Simulation summary

V2Mo2SSe7 [P3m1, #156], at the lattice parameters of Nb2Mo2SSe7
functional: r2SCAN+rVV10
magnetic moment: 0.17 μ_B/atom